{"formula": "the gas-phase abstraction Cu(hfac)(vtms) + H → Cu(Si(CH2)(CH3)2(CHCH2))(hfac) + H2", "case": "hfac: hexafluoroacetylacetonate, vtms: vinyltrimethylsilane, SiC5H12", "xc": "ωB97X-D3(BJ)", "Hirshfeld charge on the Cu in the first product [e]": 0.54, "H-H distance (new bond in the second product) [Å]": 0.76, "H-H Mayer bond order (new bond in the second product)": 1.00}